## bare Cu(111), band of the umbrella of CH3 bonded to C (one mode per cell) at the reacting site after the step EtSH → SEt* + H* (EtSH dissociates at a bond to H), 0.9 nm² cell
PBEsol results
remark: such values missed their lab check in r2SCAN+rVV10; the product may have lower forms
harmonic vibrational wavenumber ν̃: 1327 cm-1

## atomic sulfur on Ru(0001), lowest-energy site at a coverage of 1.7 S/nm²
BEEF-vdW on rescaled rev-vdW-DF2 geometries results
remark: the same calculation in rev-vdW-DF2 missed its lab check on pure metals
adsorption energy E_ad of sulfur with μ_S = E(H2S) − E(H2) (gas-phase molecules, E_ad < 0 exothermic): -2.42 eV